Task: estimate the r2SCAN result for an In atom (bonded to 5 O; to 6 O without the defect; 2.24 Å from the defect) at an O vacancy (charge +2; the missing O was bonded to 1 In, 2 Ga and 1 Zn; nearest metals In at 2.2 Å, Zn at 2.4 Å, Ga at 2.5 Å, Ga at 2.8 Å and In at 3.1 Å) in a-InGaZnO$_{4}$ (cooling rate 3 K/ps) (remark: not checked against measurements; a learned potential made the glass; without the cell's charged background, about 0.2 eV higher per unit of positive charge; with the core hole its sign may differ).
Answer: initial-state In 1s binding-energy shift (relative to its element's mean in the defect-free film) 0.19 eV and initial-state In 1s binding-energy shift (relative to the same atom without the defect) 0.64 eV